Computed values

RhF adsorbed on Rh(111) was studied in r2SCAN+rVV10//rev-vdW-DF2 (remark: the same calculation in rev-vdW-DF2 missed its lab check; the slab's lower magnetic state isn't used), where its formation energy referenced to solid Rh and gas-phase HF and H2 equals 1.02 eV.
Al(CH3CH(CH2)CH3)I adsorbed on Al-terminated γ-TiAl(110) was studied in r2SCAN+rVV10//rev-vdW-DF2 (remark: the same calculation in rev-vdW-DF2 missed its lab check; some starts fell apart, so it may be short-lived; the slab's lower magnetic state isn't used), where its reaction energy to form it from solid aluminum and gaseous CH4, HI and H2 equals 0.22 eV.
Si(CH3)2(N(C(CH3)(NCH3))(CH3)) adsorbed on Ru(0001) was studied in rev-vdW-DF2 (remark: this method missed its lab check), where its formation energy (gas-phase reference states: CH4, NH3, SiH4, H2) equals 1.66 eV.
Mo(PhEt) adsorbed on Mo(110) precovered with 8.0 O per nm² (1.12 nm² cell, PhEt: ethylbenzene) was studied in rev-vdW-DF2 (remark: this method missed its lab check on clean surfaces), where its formation energy referenced to solid Mo and gas-phase CH4 and H2 equals 6.94 eV.
Within RPBE//rev-vdW-DF2, SiHCl2 adsorbed on Si-terminated NiSi2(111) (remark: the same calculation in rev-vdW-DF2 missed its lab check) is found to have a formation energy relative to HCl(g), SiH4(g) and H2(g) of -1.64 eV.
N on O's site in amorphous InGaZnO4 of low density (4.75 g/cm³) (at an O site originally bonded to Zn at 2.06 Å, In at 2.07 Å, In at 2.09 Å, Fermi level at the conduction band minimum, against ½N2 and ½O2) was studied in DD-PBE0 (remark: a learned potential made the glass; not checked against measurements, and a related check on crystals missed; a single hole may be bound too weakly; one site in one model), where its formation energy of the defect in the 0 charge state equals 4.18 eV.
BHCl* on Ir(111) was studied in RPBE//rev-vdW-DF2 (remark: the same calculation in rev-vdW-DF2 missed its lab check), where its formation energy relative to BH3(g), HCl(g) and H2(g) equals -1.75 eV.
Within DD-PBE0, an interstitial O2 molecule in amorphous In-Ga-Zn oxide (In:Ga:Zn = 1:1:2) (mean over sites beside voids, Fermi level at the conduction band minimum, against O2 gas) (remark: a learned potential made the glass; not checked against measurements, and a related check on crystals missed; without dispersion) is found to have a formation energy of the defect in the 0 charge state of 0.96 eV, a formation energy of the defect in the -1 charge state of -0.04 eV and a formation energy of the defect in the -2 charge state of -0.98 eV.
Within GGA-PBEsol, the Cu adatom on fcc Cu(331) (in a larger cell of 180 sites, ideal cut) (remark: not checked against measurements) is found to have a formation energy with respect to the bulk of 0.32 eV.
Within HSE06 (relaxed in HSE06), interstitial N2 in a-InGaZnO with In:Ga:Zn = 2:3:1 (site beside a cavity, molecular N2 when q = 0, no metal–N bond at either end, n-type limit with EF at the CBM, vs. N2 gas) (remark: a learned potential made the glass; not checked against measurements; without dispersion; one site in one model) is found to have a formation energy of the defect in the 0 charge state of 1.69 eV.
Within rev-vdW-DF2, cyclo[CH2CH2CH2CH2CH2CH] adsorbed on Mo/Si-terminated tetragonal MoSi2(110) (remark: this method missed its lab check) is found to have a ΔEf [CH4(g)/H2(g) reference] of 3.78 eV.
Al(acac) adsorbed on Al-terminated RuAl(100) (acac: acetylacetonate) was studied in RPBE//rev-vdW-DF2 (remark: the same calculation in rev-vdW-DF2 missed its lab check), where its reaction energy to form it from solid aluminum and gaseous CH4, H2O and H2 equals 4.91 eV.
Within r²SCAN, amorphous In2O3 containing an Cl_i defect (at a site where it rests at charge -1 as a chloride ion, with Cl bonded to In at 2.67 Å, In at 2.72 Å, In at 2.89 Å, In at 2.96 Å, Fermi level at the conduction band minimum, against ½Cl2) (remark: a learned potential made the glass; not checked against measurements; one site in one model) is found to have a formation energy of the defect in the -1 charge state of 0.01 eV.
Within optB88-vdW//rev-vdW-DF2, SiCl2CH2CHCH2 adsorbed on Si-terminated IrSi(011) (axes b < a < c) (remark: the same calculation in rev-vdW-DF2 missed its lab check; some starts fell apart, so it may be short-lived) is found to have a formation energy (gas-phase reference states: CH4, SiH4, HCl, H2) of -1.07 eV.
Within r²SCAN, a neutral Al vacancy in NiAl (Pm-3m) (rich limits set by the pure elements or spontaneous vacancies, ignoring other compounds) (remark: not checked against measurements; the vacancy reconstructs) is found to have a defect formation energy (Ni-rich) of 0.96 eV and a defect formation energy (Al-rich) of 2.01 eV.
oxygen vacancy in amorphous mixed In–Ga oxide, metal ratio In:Ga = 2:1 (site average, EF at the conduction-band edge, referenced to ½O2) was studied in HSE06 (relaxed in HSE06) (remark: a learned potential made the glass; not checked against measurements), where its formation energy of the defect in the +2 charge state equals 2.59 eV.